According to v2-sregTM, intermetallic NbAu in P4/mmm ((001) in-plane biaxial strain of -1%) has a N(E) within ~0.2 eV of E_F of 0.891 states/eV per atom and a mean Fermi speed of 5.267 10⁵ m/s.

At the r²SCAN+rVV10 level, PtMo2Se2Te4 in P-6m2 (+2% biaxial strain in the (0001) plane) shows a N(E) within ~0.2 eV of E_F of 0.349 states/eV per atom, a strain energy per atom of 7.487 meV/atom and a mean biaxial stress (tension positive) of 2.423 GPa.